Computed values

## Ba3ZrSn2O9 (space group #123)
DFT-PBEsol results
a-axis length: 4.162 angstrom
length of lattice vector c: 12.41 angstrom

## CsCl-type RuSi (space group #221), (1 1 0)-oriented surface, 8.3 Å thick film
DFT-PBEsol results
E_vac − E_F: 4.99 eV

## Ti3MoCo2 (space group Fmm2), (110) surface, 6.4 Å film
DFT (LDA) results
density of electronic states g(E) within roughly 0.2 eV on either side of the Fermi level: 1.268 states/eV per atom

## In6PN5 (space group #157)
DFT-PBEsol results
calculated band gap: 0.00 eV